First-principles data

The point defect In_{Sn} (site 1 of 3) in Bi2Sn6AuNi in No. 5 (16.7% In-doped) was studied in optB86b-vdW, where its density of states N(E) averaged over approximately EF ± 0.4 eV equals 0.454 states/eV per atom.